[SevenNet-0 (machine-learned potential)] Ti2Ta2NbIr5 in #123: elastic constant C44 = 50.28 GPa, Poisson's ratio (Hill average) = 0.422, longitudinal speed of sound in a polycrystal = 4.412 km/s, transverse speed of sound in a polycrystal = 1.618 km/s, elastic Debye temperature = 218.0 K
[optB86b-vdW] tungsten disulphide (WS2) in #194, +2.4% biaxial (0001) strain at constant perpendicular cell length: calculated smallest direct gap = 1.523 eV [experiment: unstrained WS2 (P63/mmc): smallest direct gap = 2.0 eV (300 K, A exciton transition energy, exciton binding not added)]
[PBEsol] MnCoSb4 in #10, uniaxially strained by +2% along [100], zero transverse strain: mean distance to the nearest neighbour = 2.552 Å, shortest distance from Mn to its first shell of neighbours = 2.605 Å, longest distance from Mn to its first shell of neighbours = 2.628 Å
[PBEsol] GeSi5 in #6, +2.4% shear deformation between [010] and [001]: mean distance to the nearest neighbour = 2.356 Å, shortest distance from Ge to its first shell of neighbours = 2.379 Å, longest distance from Ge to its first shell of neighbours = 2.396 Å
[optB88-vdW] MgSn3Cd2O6 in #99, 1.5 GPa: hole mass (harmonic mean over directions) = 0.822 m_e
[PBEsol] 2H-aluminium phosphide, uniaxial [11-20] strain of +2%: lattice constant a = 3.860 Å, lattice constant c = 6.317 Å, density = 2.330 g/cm³, mean distance to the nearest neighbour = 2.367 Å, shortest distance from P to its first shell of neighbours = 2.367 Å, longest distance from P to its first shell of neighbours = 2.380 Å [experiment: unstrained AlP (cubic, F-43m): density = 2.4 g/cm³ (300 K)]
[LDA] Cs2PbPBr in #65: calculated band gap = 0.0 eV
[PET-MAD-S 1.6 (machine-learned potential)] Zn7S4Se3 in R3m, R3m order with 29% unlike pairs (remark: without LO-TO splitting): highest zone-center phonon = 334 cm-1
[PBE] Cu2NiSn in #38, +2% biaxial strain parallel to (001): density of states within about 0.2 eV of the Fermi level = 0.431 states/eV per atom
[PBE] NbWSe4 in #187, at the lattice parameters of NbWS4: density of states within about 0.2 eV of the Fermi level = 0.469 states/eV per atom
[AM05] Ru5Ir in R32: density of states within about 0.2 eV of the Fermi level = 0.839 states/eV per atom
[MACE-MPA-0 (machine-learned potential)] TaNb3As2P2 in #8, -1% biaxial strain parallel to (001): energy relative to the unstrained cell = 3.610 meV/atom, mean in-plane stress, positive in tension = -3.573 GPa
[PBE] Ge3Si3N8 in #5: volume = 11 Å³/atom
[optB88-vdW] TiZrSe2Te2 in #6: formation energy = -1.1 eV/atom
[PBE] AgCuHgI4 in P222: lowest optical phonon at the zone centre (negative if imaginary) = 26.19 cm⁻¹
[r2SCAN] In3Al2Sb5 in #5, at the lattice parameters of Ga3Al2Sb5: calculated band gap = 1.3 eV